First-principles data

formula  system  theory  remark  defect charge stable across the Si bandgap [e]
an O vacancy near the interface of SiO2 on Si(001) (model 2)  5.2 Å into the amorphous SiO2 from interface 1, at a site bonded to 2 Si  r2SCAN meta-GGA  one site in one model; shallow levels aren't counted  0.00
a Si dangling bond (backed by three Si) with added O near the interface of HfO2 on Si(001)  0.6 Å into the Si from interface 1, the upper (001) face of Si against HfO2  r2SCAN meta-GGA  one site in one model; shallow levels aren't counted; a lower structure may be missing; the passivant also bonds to other atoms  -1
an N vacancy near the interface of Si2N2O on Si(001)  4.6 Å into the amorphous Si2N2O from interface 2, at a site bonded to 3 Si  r2SCAN meta-GGA  one site in one model; shallow levels aren't counted  1
O vacancy with added 2 F near the interface of Si4O5N2 on Si(001)  0.3 Å into the amorphous Si4O5N2 from interface 1  HSE06 hybrid DFT  one site in one model; shallow levels aren't counted  0.00
Si dangling bond (backed by two Si and one O) with P in place of the Si near the interface of La-doped HfO2/SiO2 on Si(001)  0.4 Å into the Si from interface 4, the lower (001) face of Si against SiO2  TASK  one site in one model; shallow levels aren't counted  0.00
O vacancy near the interfaces of ZrO2 over SiO2 on Si(001)  0.1 Å into the amorphous SiO2 from interface 1, the upper (001) face of Si against SiO2, at a site bonded to 2 Si  HISS  one site in one model; shallow levels aren't counted  0.00
interstitial H near the interface of Si3N4 on Si(001)  0.5 Å into the Si from interface 1, bonded to 1 N at charge +1, bonded to 2 Si at charge -1  HSE06 hybrid DFT  one site in one model; shallow levels aren't counted  1
Si-site N complexed with H in the vicinity of the Si(001)–Al2O3 interface  3.5 Å into the Si from interface 1, the upper (001) face of Si against Al2O3  HSE06 hybrid DFT  one site in one model; shallow levels aren't counted; the passivant doesn't stay bonded at the defect  0.00